First-principles data

Ti3V3Al2C4 in P-3m1, No. 164 by r2SCAN+SOC → energy of formation -0.78 eV per atom
ordered In0.2Ga0.6Al0.2As in Imm2, No. 44 by r2SCAN+D4 → energy of formation -0.45 eV per atom
ZrSn2S2Se4 in P3m1, No. 156 by rSCAN (remark: doubtful: it includes the strain energy of another functional's geometry) → energy of formation -0.82 eV per atom
Na3Ag2AuC6 in C2/m, No. 12 by SOGGA11 → energy of formation 0.35 eV per atom
ordered Sn0.2Ge0.1Si0.7 in Imm2, No. 44 by r²SCAN → energy of formation 0.10 eV per atom
TiPdGe in P-6m2 by OFR2 → energy of formation -0.64 eV per atom
GeNb2SiSb2 in P-4m2 by r2SCAN+D3(BJ) → energy of formation -0.45 eV per atom
ordered In0.25Al0.75P0.75As0.25 in P3m1, No. 156 by HSE → energy of formation -0.58 eV per atom
ordered Ga0.2Al0.8As0.2Sb0.8 in R3m, No. 160 by AM05 (remark: doubtful: it includes the strain energy of another functional's geometry) → energy of formation -0.14 eV per atom
ordered AuIn0.5Ga0.5O2 in P-6m2, No. 187 by MS0 (remark: doubtful: it includes the strain energy of another functional's geometry) → energy of formation -1.10 eV per atom
Zr2NbIr2 in Immm by PET-OMat-S (machine-learned potential) → energy of formation -0.63 eV per atom
InLaCuGa2 in I-4m2 by GGA-PBEsol → energy of formation -0.47 eV per atom
MoAs2 in P-6m2, No. 187 by BEEF-vdW → energy of formation -0.13 eV per atom
Sn2Pb3Se2Te3 in R3m, No. 160 by DFT-LDA (remark: doubtful: it includes the strain energy of another functional's geometry) → energy of formation -0.40 eV per atom
In2AlPAs2 in Cm, No. 8 by rev-vdW-DF2 → energy of formation -0.30 eV per atom
Au5InSb in P4/mmm, No. 123 by r²SCAN → energy of formation -0.02 eV per atom
ordered Hf0.5Ti0.5Rh3 in P4/mmm, No. 123 by r²SCAN → energy of formation -0.72 eV per atom
ZrTaN2 in P-3m1 by r²SCAN → energy of formation -1.30 eV per atom
Co3Si2 in R-3m, No. 166 by RPA@PBEsol (remark: doubtful: it includes the strain energy of another functional's geometry) → energy of formation -0.23 eV per atom
Ti3WC2As2 in P3m1, No. 156 by TM (remark: doubtful: it includes the strain energy of another functional's geometry) → energy of formation -0.82 eV per atom
CdScInO4 in Imma, No. 74 by r²SCAN → energy of formation -2.39 eV per atom
CsTlInNbTe4 in I222, No. 23 by PET-OMat-S (machine-learned potential) → energy of formation -0.48 eV per atom
PbSnS2 in C2/m, No. 12 by DFT-LDA → energy of formation -0.55 eV per atom
BaScAu2 in P4/mmm by LAK → energy of formation -0.70 eV per atom